Within LDA, Mg5HgO6 (space group P-6m2) is found to have a volume of 12 Å³ per atom.

Pb3S2Se (space group C2/c) (-2.4% biaxial strain parallel to (001)) was studied in HISS+SOC, where its energy relative to the unstrained cell equals 5.964 meV/atom and its mean in-plane stress, positive in tension equals -0.909 GPa.

Within PBEsol, CaYSe2 (space group P4/mmm) is found to have an elastic constant C13 of 17.26 GPa, an elastic constant C33 of 172.1 GPa, an elastic constant C44 of 28.86 GPa, a Drude plasma energy (mean over directions) of 4.741 eV, a Drude plasma energy (in the basal plane) of 4.812 eV and a Drude plasma energy (along c) of 4.597 eV.

Ba4O3 (space group P-43m) (+3.6% biaxial strain in the (111) plane) was studied in MACE-MPA-0 (machine-learned potential), where its lowest optical phonon at the zone centre (negative if imaginary) equals 68.02 cm⁻¹.